First-principles data

Calculations on the reaction [C4H9S]* + SiH3(NSi2H6) → NSi2H6* + [C4H9S]SiH3 at a full inhibitor layer of butanethiol (bound by BuSH → C4H9S* + ½ H2; 5.6 per nm²), less one molecule per cell, on bare (100) face of TiN (cell footprint 1.78 nm²) with rev-vdW-DF2//r2SCAN+rVV10 (remark: not checked against measurements; a higher saddle may lie on the way; an unconfirmed saddle; other bonds change too; the reference layer relaxed to a lower form) yield an apparent activation energy relative to the separated reactants of 1.63 eV.